Compound  Case  Method  Remark  Result
β-Si3N4(0001) with 6.0 OH and 6.0 NH per nm², carrying the product of Mo(CO)6 → Mo(CO)5* + CO  reaction Mo(CO)5* + H2 → Mo(CO)5(H2) (which leaves the surface), 1.50 nm² cell, gas at 10 Pa  transition-state theory on ωB97M-V//r2SCAN+rVV10  not checked against measurements; the slab has a lower form  log10 of the rate constant of desorption of the gaseous product in s⁻¹ (250 °C) 12.9
amorphous HfO2 with 6.7 OH/nm²  reaction C6H13S* + H* → HexSH at a full inhibitor layer of hexanethiol (bound by HexSH + OH* → C6H13S* + H2O; 4.2 per nm²), 1.19 nm² cell  transition-state theory on r2SCAN+rVV10  this method missed its lab check on layers' densities and losses; one patch of a glass that a learned potential made  log10 of the rate constant of desorption of the gaseous product in s⁻¹ (250 °C) 8.8
amorphous SiO2 with 4.1 OH/nm²  reaction O-H* + MoCl5 → O-MoCl4* + HCl at a full inhibitor layer of (tert-butyl)(dimethylamino)dimethylsilane (bound by SiMe2(tBu)(NMe2) + H* → SiC6H15* + C2H7N; 2.1 per nm²), less one molecule per cell,, 1.45 nm² cell, gas at 10 Pa  transition-state theory on r2SCAN+rVV10  not checked against measurements; one patch of a glass that a learned potential made; the slab has a lower form; with estimated vibrations  log10 of the rate constant of desorption of the gaseous product in s⁻¹ (400 °C) 10.8; log10 of the reaction probability per collision (400 °C) -5.6
Si(100)-(2×1), with one Cl on each dimer atom  reaction Cl* + SiHCl3 → H* + SiCl4, 1.18 nm² cell, gas at 10 Pa  transition-state theory on HSE06-D3(BJ)//r2SCAN+rVV10  not checked against measurements  log10 of the rate constant of desorption of the gaseous product in s⁻¹ (250 °C) 12.6
amorphous Al2O3 with 7.2 OH per nm²  reaction [C6H5S]* + MoCl5 → Cl* + [C6H5S]MoCl4 at a full inhibitor layer of benzenethiol (bound by PhSH + OH* → C6H5S* + H2O; 2.7 per nm²), 1.11 nm² cell, gas at 10 Pa  transition-state theory on HSE06-D3(BJ)//r2SCAN+rVV10  not checked against measurements; in the adsorbed product the ligand only bridges to the surface; one patch of a glass that a learned potential made; the slab has a lower form; with estimated vibrations  log10 of the rate constant of desorption of the gaseous product in s⁻¹ (400 °C) 12.5